Calculated properties

Co2Si2W (space group Fmmm); r2SCAN+rVV10; volume 12.0 Å³ per atom
As2Ba4CdSb2Zn (space group Cm); GGA-PBEsol; volume 33.1 Å³ per atom
Au2CdSe4Si (space group Pmn21); GGA-PBEsol; volume 24.4 Å³ per atom
Br2Cl2MnNa2 (space group Pmm2); r²SCAN; volume 26.4 Å³ per atom
BrCaSTl (space group R3m); rev-vdW-DF2; volume 29.2 Å³ per atom
α-C3Mg2; r²SCAN; volume 12.5 Å³ per atom
HfSe3TeV (space group Cm); rVV10; volume 25.2 Å³ per atom
ReSeTe (space group F-43m); GGA-PBEsol; volume 21.9 Å³ per atom
BaPRu (space group P4/nmm); GGA-PBEsol; volume 26.2 Å³ per atom
RbKCdSn (space group Amm2); r²SCAN; volume 40.0 Å³ per atom
FeCo4Pd3Pt2 (space group Pmmm); GGA-PBEsol; volume 12.9 Å³ per atom
GdLa2O3 (space group P-3m1); r²SCAN; volume 16.2 Å³ per atom
AlCuPt2 (space group I4/mmm); r2SCAN+SOC; volume 13.7 Å³ per atom
Co5Cu2O2Pd (space group I4/mmm); SevenNet-0 (machine-learned potential) (remark: doubtful: it relaxed to a cell whose proportions differ from the given one's by over 8%); volume 9.9 Å³ per atom
CaRhBi (space group Pnma); PET-OMat-S (machine-learned potential); volume 23.7 Å³ per atom
Hf2TaS3Te3 (space group Cm); r2SCAN+D3(BJ); volume 25.9 Å³ per atom